Relaxed structures from a DFT study of N on O's site near the interface of amorphous HfO2 on amorphous InGaZn4O7

They can include metastable forms and reference structures, such as a clean host or a free molecule. Learned potentials proposed many of the starting structures, and made any amorphous part.

A periodic cell (Ga22Hf80In22NO313Zn88, charge -1), relaxed in HSE06:
526
Lattice="11 11 0 -11 11 0 0 0 26.5684" pbc="T T T"
O 4.384 8.647 0.038
O -6.6 8.591 0.073
O 2.927 6.498 0.617
O -0.072 7.113 0.558
O 2.951 17.454 0.587
O -0.052 18.136 0.574
In 1.478 2.538 0.835
In 1.468 13.565 0.806
O -4.233 8.976 0.898
O 6.736 9.005 0.918
O -1.297 9.515 0.906
O -1.297 20.517 0.923
Zn 0.113 10.839 1.037
Zn -3.672 7.113 1.1
Zn -3.712 18.136 1.137
Zn 0.141 21.817 1.053
O -4.842 5.554 1.313
Zn -8.159 8.378 1.317
Zn 2.832 8.416 1.31
O -4.858 16.55 1.34
O 1.299 4.5 1.443
O 1.854 10.028 1.368
Zn -5.137 12.791 1.422
Zn 5.877 12.838 1.417
O 1.255 15.511 1.434
O -9.154 9.968 1.462
O -5.861 10.971 1.503
O 5.158 11.023 1.496
In -3.038 10.525 1.557
In 7.961 10.537 1.562
Zn 4.377 6.044 1.919
Zn 4.389 17.019 1.918
O -0.141 1.613 2.018
O -0.148 12.623 2.004
Zn 3.307 11.112 2.102
Zn -0.845 7.929 2.188
Zn -7.702 11.07 2.151
Zn -0.847 18.931 2.208
O -3.2 12.443 2.284
O 7.8 12.462 2.278
O 2.605 12.908 2.443
Zn -5.471 9.182 2.467
Zn 5.51 9.23 2.479
O -8.389 12.879 2.472
O -5.599 14.213 2.636
O 5.394 14.244 2.637
O -2.118 4.136 2.697
Zn -4.096 4.391 2.707
O -2.129 15.132 2.706
Zn -4.105 15.379 2.717
Ga -1.709 2.375 2.758
O -2.586 7.248 2.79
O -6.779 7.838 2.787
O 4.212 7.867 2.777
Ga -1.718 13.372 2.759
O -2.596 18.256 2.803
Zn 1.462 5.196 3.196
Zn 1.447 16.191 3.188
O 3.441 5.481 3.612
O -3.966 9.965 3.569
O 7.036 9.984 3.579
O 3.429 16.471 3.603
Zn 0.972 1.864 3.718
O 0.101 6.509 3.677
Zn 0.968 12.87 3.699
In -7.284 14.231 3.737
In 3.708 14.239 3.736
O 0.091 17.507 3.683
O -0.733 9.17 3.933
O -0.74 20.167 3.945
O -7.034 10.571 4.005
O 3.962 10.585 3.966
In -1.977 5.709 4.134
In -1.989 16.711 4.14
O 1.714 3.556 4.424
Zn -2.807 8.663 4.407
Zn 8.184 8.671 4.418
Zn -5.243 11.23 4.398
Zn 5.752 11.25 4.392
O 1.703 14.555 4.421
O -1.056 1.879 4.495
Ga 3.688 7.161 4.469
O -1.056 12.879 4.493
Ga 3.68 18.141 4.479
O -3.933 4.885 4.634
O 2.195 8.353 4.623
O -3.941 15.885 4.642
O 2.193 19.343 4.627
Zn -0.877 10.945 4.722
Zn 10.123 10.944 4.724
Ga 0.402 7.945 4.793
Ga 0.399 18.942 4.799
O -9.73 11.316 5.103
O 1.275 11.329 5.09
O -6.029 13.083 5.062
O 4.964 13.087 5.055
Ga -8.272 10.043 5.186
Ga 2.735 10.059 5.166
Zn -4.677 14.373 5.505
Zn 6.321 14.376 5.495
O -2.752 7.198 5.675
O -5.96 7.419 5.663
O 5.043 7.432 5.659
O -2.758 18.201 5.684
Zn 0.99 4.657 5.929
O -1.004 4.948 5.866
Zn 0.989 15.665 5.926
O -1.008 15.951 5.869
Zn -1.47 3.05 6.094
Zn -4.505 6.155 6.085
O -2.105 10.445 6.127
O 8.895 10.446 6.13
Zn -1.47 14.051 6.095
Zn -4.511 17.158 6.091
O 2.243 6.018 6.442
O -4.996 10.86 6.382
O 6.005 10.87 6.375
O 2.257 17.024 6.422
O 0.032 7.93 6.582
O 0.036 18.93 6.59
Ga 1.172 1.335 6.67
Ga 1.172 12.346 6.658
O -3.26 13.428 6.746
O 7.739 13.431 6.743
Zn -5.661 8.993 6.772
Zn 5.342 9.005 6.77
Zn -6.351 12.295 6.788
Zn 4.646 12.298 6.785
O 0.419 2.964 6.933
O -7.672 9.571 6.89
O 3.347 9.611 6.869
O 0.418 13.973 6.931
O -5.658 15.538 6.914
O 5.343 15.535 6.907
Ga -3.334 11.519 6.956
Ga 7.666 11.523 6.955
In -1.566 6.562 7.326
In -1.568 17.562 7.331
Zn -0.845 9.565 7.371
O -8.167 12.154 7.441
O 2.829 12.177 7.439
Zn -0.851 20.563 7.372
Zn 3.667 5.269 7.514
Zn 3.672 16.274 7.511
Zn 1.895 18.553 7.645
O 0.142 0.251 7.742
Zn 1.867 7.53 7.665
O 0.142 11.26 7.73
O -3.377 5.527 8.005
O -3.378 16.525 8.015
O -4.673 8.339 8.367
O 6.323 8.342 8.367
In -4.432 14.663 8.439
In 6.57 14.665 8.431
Ga -8.341 10.441 8.485
Ga 2.659 10.449 8.469
O -5.759 13.021 8.512
O 5.242 13.024 8.507
Zn 0.638 3.885 8.725
O -0.32 5.58 8.729
Zn 0.638 14.89 8.724
O -0.324 16.582 8.736
O -1.618 8.389 8.761
O 1.475 9.053 8.842
O -3.309 11.256 8.761
O 7.692 11.257 8.76
O -1.626 19.387 8.763
O 2.6 4.12 8.947
O 3.492 6.876 8.905
O 2.599 15.131 8.947
O 3.501 17.879 8.894
O 1.476 20.047 8.862
Zn -7.684 13.333 9.233
Zn 3.314 13.341 9.223
Ga 0.256 0.906 9.466
Zn -6.373 8.346 9.495
Zn 4.623 8.347 9.489
Ga 0.254 11.913 9.457
In -4.265 6.459 9.627
O -6.806 10.243 9.615
O 4.19 10.245 9.604
Zn -5.261 11.536 9.636
Zn 5.734 11.539 9.628
In -4.267 17.454 9.635
O -0.303 2.577 9.818
In -3.304 9.339 9.814
In 7.687 9.338 9.816
O -0.306 13.581 9.815
O -8.95 11.743 9.858
O 2.048 11.743 9.85
O 5.363 15.889 10.049
O -5.638 15.882 10.054
In -0.062 8.942 10.301
In -0.074 19.929 10.296
O -0.88 10.871 10.399
O 10.121 10.86 10.4
Zn -2.738 12.345 10.445
Zn 8.257 12.346 10.442
O -3.629 14.112 10.409
O 7.372 14.116 10.403
In 3.318 5.486 10.48
Ga -0.725 5.922 10.464
In 3.319 16.498 10.479
Ga -0.73 16.916 10.47
O -2.569 6.114 10.883
O -4.926 7.99 10.874
O 6.061 7.981 10.873
O -2.573 17.109 10.893
O 4.086 13.075 11.045
O 0.521 7.124 11.063
O -4.09 10.978 11.104
O 6.902 10.979 11.098
O -6.911 13.068 11.057
O 0.504 18.123 11.086
Zn -5.418 14.333 11.385
Zn 5.58 14.338 11.375
O -2.063 8.862 11.491
In 3.333 10.967 11.543
O -2.075 19.858 11.497
Zn -2.572 4.262 11.633
In -7.663 10.967 11.555
Zn -2.574 15.256 11.643
O -0.573 4.55 11.704
O -0.574 15.546 11.71
Zn -0.231 2.621 11.778
Zn -0.236 13.617 11.777
O -9.398 9.798 11.946
O 1.598 9.789 11.929
O 2.304 4.588 12.092
O 3.718 6.895 12.088
O 2.312 15.603 12.098
O 3.716 17.928 12.061
Zn 2.059 7.941 12.168
Zn 2.051 18.948 12.178
Zn -1.584 10.611 12.258
Zn 9.423 10.606 12.255
O -1.92 12.592 12.31
O 9.085 12.588 12.298
Zn -8.242 13.658 12.41
Zn 2.757 13.664 12.395
Zn -2.691 7.385 12.554
Ga -5.831 7.947 12.595
Ga 5.168 7.936 12.601
O -6.271 9.737 12.597
O 4.719 9.724 12.581
Zn -2.685 18.375 12.565
O 1.036 12.818 12.949
O 1.029 1.819 12.967
Zn -4.617 10.781 12.961
Zn 6.371 10.778 12.951
Zn 0.555 5.441 13.076
Zn 0.552 16.444 13.08
O -5.85 15.006 13.183
O 5.156 15.008 13.176
O -4.446 7.029 13.429
O 6.556 7.017 13.431
O -7.272 11.927 13.476
O 3.746 11.92 13.458
O -2.815 4.09 13.553
Zn 3.483 5.1 13.636
O -2.821 15.088 13.563
Zn -9.946 10.841 13.702
Zn 1.048 10.846 13.691
Zn 3.483 16.08 13.656
O 1.4 7.107 13.775
O -4.461 12.614 13.795
O 6.552 12.612 13.788
O 1.401 18.106 13.788
O -1.435 6.649 13.875
O -0.791 9.958 13.886
Ga -2.73 13.261 13.888
Ga 8.279 13.265 13.871
O -1.441 17.633 13.899
O -0.79 20.95 13.885
Zn -4.501 5.083 13.981
Zn -4.507 16.076 14
Zn -0.246 8.109 14.349
O -3.802 9.593 14.294
O 7.182 9.59 14.288
O 2.957 3.188 14.403
O 2.964 14.175 14.387
Zn -0.25 19.097 14.359
O -0.067 4.248 14.624
Zn 4.082 10.25 14.613
Zn -6.918 10.254 14.628
O -0.079 15.24 14.613
O -6.471 8.197 14.727
O 4.532 8.193 14.715
Hf -6.191 13.233 14.697
Hf 4.817 13.225 14.685
O -8.806 9.705 14.9
O 2.194 9.705 14.882
Hf 1.135 2.67 14.977
Hf 1.137 13.675 14.971
O -1.699 12.511 15.204
O 9.322 12.519 15.184
Hf -1.709 5.25 15.344
O 3.109 5.745 15.45
Hf 2.585 7.7 15.423
Hf -2.233 10.322 15.406
Hf 8.757 10.317 15.386
Hf -1.725 16.214 15.354
Hf 2.592 18.693 15.435
Hf -4.464 7.849 15.538
Hf 6.525 7.841 15.535
O 3.119 16.741 15.459
O -3.713 5.889 15.607
O -10.015 11.836 15.593
O 0.984 11.837 15.564
O -3.719 16.893 15.626
O -6.223 11.691 16.037
O 4.782 11.68 16.022
O 5.116 14.751 16.05
O -2.51 8.34 16.132
O -5.897 14.765 16.058
O -2.515 19.341 16.116
O -2.791 3.751 16.228
O 0.66 7.913 16.157
O -2.86 14.732 16.216
O 0.662 18.926 16.171
O -0.715 9.976 16.633
O -3.46 11.442 16.574
O 7.551 11.461 16.551
O -0.736 20.978 16.629
O 1.827 3.29 16.792
O 1.828 14.319 16.764
Hf -9.678 10.258 16.869
Hf 1.337 10.274 16.861
O -5.574 6.579 17.013
O 5.404 6.578 17.016
O -5.113 9.112 17.009
O 5.891 9.1 17.011
Hf 3.376 4.615 17.134
O -1.169 6.015 17.112
Hf 3.415 15.599 17.149
O -1.177 17.01 17.121
O -8.08 8.761 17.193
O 2.928 8.768 17.171
Hf 8.745 13.066 17.235
Hf -2.287 13.07 17.268
Hf -4.371 4.72 17.383
Hf -4.396 15.721 17.4
Hf -0.863 8.019 17.492
Hf -0.886 19.02 17.479
Hf -5.145 11.087 17.687
Hf 5.864 11.063 17.669
O -0.773 14.477 17.927
O 1.954 11.725 18.035
O -0.738 3.5 18.06
O -9.045 11.68 18.075
Hf -6.493 7.93 18.179
Hf 4.487 7.923 18.186
O -0.837 1.016 18.294
O 2.968 6.226 18.306
O -0.834 12.024 18.299
O 7.273 13.864 18.343
O 3.011 17.223 18.307
O -3.729 13.929 18.394
Hf 0.918 2.285 18.503
Hf 0.919 13.329 18.481
O -6.114 15.285 18.5
O 4.947 15.278 18.51
O 0.421 9.352 18.628
O 0.343 20.38 18.648
O -3.282 5.828 18.74
O -3.29 16.85 18.778
O -2.205 8.697 18.938
O -2.241 19.636 18.928
O -6.247 9.877 18.974
O 4.738 9.873 18.963
O 7.513 11.281 19.012
O -3.475 11.38 19.038
O 2.448 14.762 19.092
O 2.33 3.794 19.17
Hf -1.412 5.103 19.182
O -5.94 12.487 19.188
O 5.117 12.468 19.206
Hf -1.355 16.079 19.155
O 0.248 6.801 19.286
O 0.305 17.848 19.303
Hf 9.366 10.587 19.571
Hf -1.637 10.657 19.606
O -5.338 7.429 19.825
O 5.621 7.386 19.831
Hf 1.866 16.636 20.042
Hf 1.837 5.66 20.064
Hf -6.796 14.217 20.081
Hf 4.218 14.19 20.072
Hf -3.319 18.555 20.242
Hf -3.311 7.689 20.284
Hf 7.235 12.978 20.335
O 0.188 15.419 20.338
O -2.322 3.623 20.383
Hf 1.088 8.784 20.384
Hf -3.738 13.04 20.422
O -2.248 14.657 20.399
Hf 1.078 19.742 20.375
O 0.646 1.979 20.503
O 0.748 12.875 20.454
O 2.737 7.537 20.618
O -8.594 10.291 20.61
O 2.435 10.281 20.629
Hf -6.641 10.975 20.556
Hf 4.396 10.952 20.571
O 2.765 18.55 20.636
O -0.035 4.658 20.73
O 9.007 12.109 20.847
O -2.01 6.393 20.939
O -1.937 12.19 20.885
O -1.913 17.353 20.926
O -0.113 21.328 21.038
O -0.115 10.325 21.052
O 5.917 14.406 21.102
O -5.103 14.479 21.085
O 3.501 4.938 21.19
O 3.398 12.64 21.212
O -7.662 12.662 21.187
O 3.523 15.901 21.195
O -2.653 9.543 21.291
O 8.373 9.467 21.293
O -4.836 11.513 21.415
O 6.204 11.486 21.432
Hf -0.767 13.812 21.469
Hf -0.956 2.732 21.557
Hf -6.292 7.388 21.659
Hf 4.674 7.351 21.674
O -6.263 9.438 21.874
O 4.787 9.406 21.857
Hf -9.413 11.719 21.852
Hf 1.631 11.709 21.893
O 6.748 7.856 22.129
O -4.264 7.977 22.143
O -0.037 7.98 22.064
O -0.023 18.994 22.074
O 1.388 5.936 22.325
O 1.355 16.89 22.266
Hf -0.785 5.888 22.473
O -5.243 5.887 22.614
Hf 6.696 9.926 22.609
O 5.544 5.864 22.724
Hf -4.38 10.021 22.683
O -3.344 13.464 22.673
O 7.824 13.513 22.656
Hf -1.063 17.078 22.749
O 1.623 14.109 22.822
Hf -1.043 20.833 22.845
O -0.173 1.125 22.942
O 1.656 3.182 22.905
Hf -1.089 9.883 22.863
O -0.153 12.148 22.936
O -9.461 9.714 23.042
Hf -4.516 15.072 23.035
Hf 6.496 15.059 22.972
Hf 2.885 4.601 23.121
O 1.561 9.745 23.062
O -0.685 15.042 23.065
Hf 2.805 15.576 23.084
O -0.725 3.936 23.19
O 3.595 18.354 23.346
O 3.546 7.458 23.379
Hf 1.562 18.645 23.428
O -2.733 5.473 23.453
Hf 1.519 7.713 23.476
O 8.298 10.8 23.568
O -2.721 10.861 23.565
O -6.476 14.437 23.634
O 4.557 14.502 23.605
N -2.858 16.412 23.552
O -2.043 19.08 23.704
O -2.138 8.254 23.774
O -8.642 11.964 23.798
O 2.404 11.968 23.82
Hf -3.873 7.08 24.081
Hf -3.927 18.047 24.148
O -5.312 11.588 24.256
O 5.704 11.707 24.293
O 6.127 8.973 24.445
Hf 0.491 2.456 24.495
O -0.056 6.718 24.492
O -4.919 8.895 24.477
Hf 0.464 13.481 24.477
Hf -3.308 12.502 24.607
Hf 7.748 12.47 24.589
O 0 17.748 24.56
O 2.437 5.704 24.801
O -0.264 9.72 24.79
Zn -1.95 15.15 24.823
O 2.426 16.71 24.761
O -0.284 20.717 24.799
Zn -1.903 4.126 24.882
Hf -6.978 12.867 24.875
Hf 4.059 12.906 24.863
Hf -9.192 10.41 25.013
O -1.519 13.178 25.042
O -4.005 14.442 25.012
O 7.136 14.538 24.954
O -1.483 2.103 25.102
Hf 1.824 10.446 25.057
O -5.387 6.114 25.229
O 5.57 6.131 25.321
O 2.064 8.409 25.325
O 2.129 19.394 25.268
Hf -7.082 7.143 25.413
Hf 3.881 7.17 25.428
O 2.334 2.94 25.544
O 2.332 13.988 25.505
Hf -1.154 8.109 25.647
O -0.051 4.123 25.727
O -0.055 15.148 25.681
Hf -1.147 19.128 25.695
O -7.364 10.999 25.77
O 3.652 11.064 25.8
O -2.819 7.023 25.91
Hf -5.451 10.18 26.031
Hf 5.565 10.222 26.017
O 0.778 11.946 26.035
O -2.85 18.145 25.958
O 0.811 0.898 26.061
Zn 5.895 15.413 26.247
O -3.747 11.398 26.309
O 7.294 11.394 26.295
Zn -5.173 15.377 26.296
Hf 1.068 16.668 26.341
Hf 1.064 5.656 26.361
O 5.005 13.682 26.433
O -6.065 13.621 26.467
